AsCo2Fe2P3Pd4 in Fmm2, No. 42 by AM05 → average DOS within approximately ±0.4 eV of the Fermi level 0.659 states/eV per atom
Ti2NbTa2C5 in R-3m, neutral Ta vacancy, 40-atom cell by GGA-PBEsol → average DOS within approximately ±0.4 eV of the Fermi level 0.280 states/eV per atom
V4GaC3 in P63/mmc, B substituting for C (site 1 of 2), 16.7% B by GGA-PBEsol → average DOS within approximately ±0.4 eV of the Fermi level 0.400 states/eV per atom
Mn5O8 in R-3m, No. 166, P_{O} defect (3-fold site), 1 in 16 by r²SCAN → average DOS within approximately ±0.4 eV of the Fermi level 0.282 states/eV per atom, spin polarization near E_F 27.60 %, total magnetic moment per cell 36.43 Bohr magnetons, highest spin magnetic moment among all atomic sites 4.361 Bohr magnetons
Al5Pt in I4/mcm, No. 140 by LDA → average DOS within approximately ±0.4 eV of the Fermi level 0.235 states/eV per atom
Al2NiSr in R3m, No. 160, Ag_{Ni} defect, 12.5% Ag by MS-PBEl → average DOS within approximately ±0.4 eV of the Fermi level 0.563 states/eV per atom
BaPbRhGe2 in Fmm2 by revTPSS → average DOS within approximately ±0.4 eV of the Fermi level 0.426 states/eV per atom
CLaSi2V2 in P4/mmm, No. 123, Ge_{Si} defect, 1 in 8 by GGA-PBEsol → average DOS within approximately ±0.4 eV of the Fermi level 0.648 states/eV per atom
PSnSr4 in P4/mmm, No. 123, neutral Sn_{P} defect, 24-atom cell by r2SCAN+SOC → average DOS within approximately ±0.4 eV of the Fermi level 0.354 states/eV per atom
HfZr2Ni4Ge2Si2 in Immm by r2SCAN+rVV10 → average DOS within approximately ±0.4 eV of the Fermi level 0.371 states/eV per atom, formation energy referenced to the Immm phases of Zr3Ni4Ge2Si2 and Hf3Ni4Ge2Si2 14.17 meV per atom
Ag5Ca6Ir in C2/m, No. 12, Cd_{Ag} defect (next to 8 Ca), 1 in 15 by HSE → average DOS within approximately ±0.4 eV of the Fermi level 0.497 states/eV per atom
GeInLa4 in P21/m, No. 11, K_{La} defect (next to 2 Ge and 1 In), 1 in 16 by r²SCAN → average DOS within approximately ±0.4 eV of the Fermi level 0.986 states/eV per atom